Computed values

Within GFN1-xTB (tight binding), a nitrogen-for-oxygen substitution (N<sub>O</sub>) in anti-CdI2-type Ti<sub>2</sub>O (No. 164) (5.56% N substitution) is found to have a density of states within about 0.4 eV of the Fermi energy of 2.654 states/eV per atom. Hg substituting for In (4-fold site) in MgMnIn4S8 (R3m) (1 in 8) was studied in PBEsol+DMFT (remark: not the ground state), where its largest paramagnetic-state d-shell local moment at long times equals 4.450 Bohr magnetons and its largest instantaneous d-shell magnetic moment equals 4.500 Bohr magnetons. Within PET-OMat-S (machine-learned potential), rhombohedral CuPt<sub>4</sub> (No. 166) (remark: without LO-TO splitting) is found to have a highest Γ-point phonon frequency of 234 1/cm. Mg2Zn5Te7 (Imm2) was studied in r2SCAN, where its theoretical max. energy gap near E<sub>F</sub> equals 2.042 eV and its theoretical energy separation between the highest filled and lowest empty states equals 2.042 eV. Within PET-MAD-S 1.6 (machine-learned potential), rhombohedral Ti<sub>2</sub>CaSrF<sub>12</sub> (No. 166) is found to have a volume of 12.4 Å3/atom. rhombohedral Yb<sub>9</sub>Si<sub>13</sub>Ge<sub>2</sub> (No. 146) (two solute atoms far from each other) was studied in r2SCAN, where its pair interaction energy (negative = attractive) equals -0.011 eV. Within PBEsol, SrS3 (Aea2) is found to have a volume of 24.0 Å3/atom. As substituting for Si in HfMnSi (Pnma) (25% As) was studied in PBEsol+DMFT, where its largest paramagnetic-state d-shell local moment at long times equals 1.863 Bohr magnetons and its largest instantaneous d-shell magnetic moment equals 2.573 Bohr magnetons.